DFT results

Q: What does HISS give for an O vacancy with added 2 F near the interface of SiO2 on the polar faces of GaN (Ga-face (0001) GaN/a-SiO2 interface 1, 0.7 Å into the SiO2) (remark: one site in one model; shallow levels aren't counted)?
A: The stable charge across the gap of GaN is 0.00 e.